Calculated properties

According to HISS, a C_{i} center in sapphire (aluminum(III) oxide) (net magnetization 1 μB (q = -1), 0 μB (q = -2)) (remark: such barriers missed their lab check, and real ones can be far lower) has a classical electron trapping barrier from configuration-coordinate potential energy curves, defect charge -1 before capture of 0.20 eV, a Marcus barrier for electron capture in charge state -1 of 0.21 eV and a Marcus barrier height for hole trapping at the defect with charge -2 of 2.10 eV.
At the DD-r2SCAN level, the V_{Si}-Al_{Si} associate in Si (elemental silicon) (net magnetization 1 μB (q = 0), 2 μB (q = -1)) (remark: the spin is unsure; from an extrapolated curve; such barriers missed their lab check, and real ones can be far lower) shows a classical electron trapping barrier from configuration-coordinate potential energy curves, defect charge 0 before capture of 1.45 eV.
According to DD-r2SCAN, a V_{Si} center in zinc-blende GeSi (ordered compound, not a random alloy, M_tot(q = 0) = 2 μB, M_tot(q = -1) = 3 μB, q = 0 in a local, not global, energy minimum) (remark: the spin is unsure; from an extrapolated curve; such barriers missed their lab check, and real ones can be far lower) has a classical electron trapping barrier from configuration-coordinate potential energy curves, defect charge 0 before capture of 0.85 eV.
According to DD-r2SCAN, the V_{C}-Cl_{C} associate in 4H-carborundum (P6_3mc, No. 186) (C(h)–C(h) pair, M = 1 μB (q = 0), M = 0 μB (q = -1)) (remark: such barriers missed their lab check, and real ones can be far lower) has a classical electron trapping barrier from configuration-coordinate potential energy curves, defect charge 0 before capture of 0.00 eV and a Marcus barrier for electron capture in charge state 0 of 0.00 eV.
At the DD-r2SCAN level, a Rh_{Ga} center in GaN (gallium mononitride) (net magnetization 1 μB (q = +1), 2 μB (q = 0)) (remark: from an extrapolated curve; such barriers missed their lab check, and real ones can be far lower) shows a classical electron trapping barrier from configuration-coordinate potential energy curves, defect charge +1 before capture of 0.86 eV and a classical activation energy for hole capture at charge 0, from the CC diagram of 0.45 eV.
According to r2SCAN, a V_{Ga} center in monoclinic gallium sesquioxide (gallium site having 4 oxygen neighbours, mean distance 1.84 Å, excess of spin-up over spin-down worth 3 μB at charge +2 and 2 μB at charge +1) (remark: the same atoms are lower as another defect; the spin is unsure; one charge would lose its carrier to a band; one vibration describes it poorly; the host also self-traps holes; from an extrapolated curve; such barriers missed their lab check, and real ones can be far lower) has a classical activation energy for hole capture at charge +1, from the CC diagram of 0.41 eV and a Marcus barrier height for hole trapping at the defect with charge +1 of 0.32 eV.
At the HISS level, a Tc substitutional on Hf in monoclinic HfO₂ (No. 14) (total spin moment of 2 μB in the +1 charge state and 3 μB in the 0 charge state) (remark: the host also self-traps holes; from an extrapolated curve; such barriers missed their lab check, and real ones can be far lower) shows a classical activation energy for hole capture at charge 0, from the CC diagram of 0.13 eV.
According to HISS, an Ir_{Ga} center in CuAu-I ordered As2GaIn (net magnetization 0 μB (q = +2), 1 μB (q = +1)) (remark: from an extrapolated curve; such barriers missed their lab check, and real ones can be far lower) has a classical electron trapping barrier from configuration-coordinate potential energy curves, defect charge +2 before capture of 0.67 eV.
At the DD-r2SCAN level, a Fe_{i} center in quartz (silicon(IV) oxide) (P3_221, No. 154) (M_tot = 3 μ_B at q = +1, M_tot = 4 μ_B at q = 0, metastable state at q = 0) (remark: from an extrapolated curve; such barriers missed their lab check, and real ones can be far lower) shows a classical electron trapping barrier from configuration-coordinate potential energy curves, defect charge +1 before capture of 0.09 eV.
According to r2SCAN, a Ge_{Al} center in AlN (aluminium nitride) (net magnetization 1 μB (q = 0), 0 μB (q = -1)) (remark: one charge is never the lowest (negative U); one vibration describes it poorly; such barriers missed their lab check, and real ones can be far lower) has a classical electron trapping barrier from configuration-coordinate potential energy curves, defect charge 0 before capture of 0.07 eV, a Marcus barrier for electron capture in charge state 0 of 0.02 eV and a Marcus barrier height for hole trapping at the defect with charge -1 of 0.90 eV.
At the HSE06 level, an Ag_{i} center in beta-trisilicon tetranitride (P6_3/m, No. 176) (net magnetization 1 μB (q = 0), 0 μB (q = -1)) (remark: such barriers missed their lab check, and real ones can be far lower) shows a classical electron trapping barrier from configuration-coordinate potential energy curves, defect charge 0 before capture of 0.04 eV and a Marcus barrier for electron capture in charge state 0 of 0.01 eV.
At the HISS level, Rh on Ga's site in InGaZnO4 (P2/m) (with its cations ordered, net spin 2 μB at charge 0 and 1 μB at charge -1) (remark: from an extrapolated curve; such barriers missed their lab check, and real ones can be far lower) shows a classical activation energy for hole capture at charge -1, from the CC diagram of 1.34 eV.
According to HSE06, a Ga_{P} center in InP (indium monophosphide) (net magnetization 2 μB (q = 0), 1 μB (q = -1)) (remark: the spin is unsure; the carrier changes its orbital on the way; from an extrapolated curve; such barriers missed their lab check, and real ones can be far lower) has a classical electron trapping barrier from configuration-coordinate potential energy curves, defect charge 0 before capture of 0.06 eV and a classical activation energy for hole capture at charge -1, from the CC diagram of 0.38 eV.